Computed values

formula; space group; method; photon energy at which the direct absorption coefficient reaches 1 μm⁻¹ [eV]; theoretical E_onset − E_g [eV]; photon energy at which the direct absorption coefficient reaches 10 μm⁻¹ [eV]; absorption coefficient at 589 nm from direct transitions [per μm]; limiting efficiency of a 0.5-micrometre-thick solar cell based on the direct absorption spectrum [%]
RbHClF; Ima2, no. 46; r2SCAN shifted to the HSE06 gap; 6.54; 0.13; 7.78; 0.00; 0.0
K2Tl3GaBr6; C2/m; r2SCAN+rVV10 shifted to the HSE06 gap; 3.12; 0.03; 3.93; 0.00; 3.2
K₂HfCl₂F₄; C2/m, no. 12; r2SCAN shifted to the HSE06 gap; 7.41; 0.05; 7.46; 0.00; 0.0
NaTl₂VCl₆; C2/m, no. 12; r2SCAN+U+rVV10 shifted to the HSE06 gap; 3.85; 0.97; 4.18; 0.00; 0.5
K2LiPaS4; P2/m; r2SCAN+rVV10 shifted to the HSE06 gap; 3.02; 0.15; 3.26; 0.00; 4.3
NiTi(PO₄)₂; P2₁/m, no. 11; r2SCAN+U shifted to the HSE06 gap; 4.28; 0.09; 4.43; 0.00; 0.0
RbBr·H₂O; Pmma, no. 51; r2SCAN+rVV10 shifted to the HSE06 gap; 5.68; 0.10; 6.57; 0.00; 0.0
C14H10O2N4; P-1; r2SCAN+rVV10 shifted to the HSE06 gap; 4.13; 0.15; 4.44; 0.00; 0.0
AsPO₄; Pnma, no. 62; r2SCAN+rVV10 shifted to the HSE06 gap; 6.61; 0.12; 6.73; 0.00; 0.0
C₆H₁₆Cl₆N₄O₄Re; P-1, no. 2; r2SCAN+rVV10 shifted to the HSE06 gap; 3.50; 0.39; 4.18; 0.00; 0.8
C₃H₁₁ClNOP; P-1, no. 2; r2SCAN+rVV10 shifted to the HSE06 gap; 6.70; 0.10; 7.25; 0.00; 0.0
C24H14N2; P21; r2SCAN+rVV10 shifted to the HSE06 gap; 3.06; 0.10; 3.07; 0.00; 3.7
CeIrH₆; R-3m, no. 166; r2SCAN shifted to the HSE06 gap; 3.75; 0.39; 5.59; 0.00; 0.4
TlLuP₂S₆; P2₁, no. 4; r2SCAN shifted to the HSE06 gap; 3.38; 0.29; 3.89; 0.00; 1.7
Na₄GaCl₅; C2/m, no. 12; r2SCAN shifted to the HSE06 gap; 4.82; 0.23; 4.87; 0.00; 0.0
MgNi₂O₃; Immm, no. 71; r2SCAN+U shifted to the HSE06 gap; 5.16; 0.31; 5.23; 0.00; 0.0
KRhAs2O7; P-1; r2SCAN shifted to the HSE06 gap; 3.67; 0.23; 3.96; 0.00; 0.7
Ba₂Sc₂O₅; Pnma, no. 62; r2SCAN shifted to the HSE06 gap; 4.66; 0.50; 5.45; 0.00; 0.0
Fr₂Mn₃Cl₈; C2/m, no. 12; r2SCAN+U+rVV10 shifted to the HSE06 gap; 5.42; 0.85; 6.39; 0.00; 0.0
Ba₂SnS₅; P2₁/c, no. 14; r2SCAN+rVV10 shifted to the HSE06 gap; 3.12; 0.12; 3.61; 0.00; 3.3
Cs2Sb4O11; C2/m; r2SCAN shifted to the HSE06 gap; 4.38; 0.58; 5.03; 0.00; 0.0
Ba₂OS; Cmc2₁, no. 36; r2SCAN+rVV10 shifted to the HSE06 gap; 3.55; 0.28; 4.01; 0.00; 1.1
Co(AsF3)2(AsF6)2; P21/c; r2SCAN+U+rVV10 shifted to the HSE06 gap; 6.59; 1.29; 6.88; 0.00; 0.0
CsNaMgTe₂; C2/m, no. 12; r2SCAN+rVV10 shifted to the HSE06 gap; 3.02; 0.17; 3.82; 0.00; 4.7